DFT results

1. La$_3$SnO$_3$ (space group P-1), S$_{\mathrm{O}}$ defect (site 3 of 3), substituted fraction x = 1/12: GGA-PBEsol (remark: doubtful) electronic density of states near the Fermi level (within about 0.4 eV) 0.240 states/eV per atom